formula & symmetry & case & theory & result \\
\hline
Ca3Ga4O9 & Cmm2 & - & HSE06 & calculated band gap 4.4 eV \\
Ni4Pt & I4/m & (121) slab & r²SCAN & work function 4.9 eV \\